1. BeHg2Te3 [Cmc21], (100) surface, 19.6 Å film: r2SCAN+rVV10 ionization potential 5.17 eV
2. V3Ru [Fm-3m, #225], (110)-oriented surface, 8.4 Å thin film: PET-OMAD-S (machine-learned potential) surface energy 2.89 J/m²